DFT results

[PBEsol+D3(BJ)] orthorhombic KCN (space group Pmmn), (001)-oriented surface, film thickness 10.5 Å (remark: doubtful: it includes the strain energy of another functional's geometry): surface energy = 0.39 J/m²
[DFT-r2SCAN] BiSc2LiO6 (space group R3), neutral v_Bi, cell size N_atoms = 40: net spin moment of the cell = 5 μB, largest spin moment on one atom = 0.749 μB
[AM05] HfCu2Al (space group P63/mmc), neutral Cu interstitial, 32-atom cell, from the pure elements (remark: doubtful: it includes the strain energy of another functional's geometry): formation energy = 0.05 eV
[DFT-PBEsol] MgCa3Ge8O20 (space group Pm): mean electron effective mass = 0.31 electron masses
[r2SCAN+rVV10] GeBi2Te4 (space group R-3m), Re_Bi, 1-in-8 replacement: lattice constant a = 4.325 Å, lattice constant c = 41.24 Å, mean distance from the doped site to its 6 nearest neighbours = 2.758 Å, change in volume per atom = -2.191 %
[SevenNet-l3i5 (machine-learned potential)] ordered Y2NiAl0.25Ga0.75 (space group I4/mmm): highest zone-centre vibration of the computed cell = 242.6 cm⁻¹, energy of mixing from Y2NiGa and Y2NiAl in the P4/mmm structure = -0.988 meV/atom
[DFT (LDA)] ordered Si0.5Ge0.5 (space group P1), Bi_Si (site 6 of 7), 1-in-14 replacement: calculated widest gap near the Fermi level = 0.298 eV, calculated gap between filled and empty levels = 0.000 eV [lab value: Si0.5Ge0.5 (alloy, amorphous): optical gap = 1.45 eV (film, hydrogenated a-Si,Ge:H, about 50 at.% Ge, glow discharge, Tauc plot)]
[DFT-r2SCAN] CaMg2CdTeSe3 (space group Immm): hole mass (harmonic mean over directions) = 0.508 m_e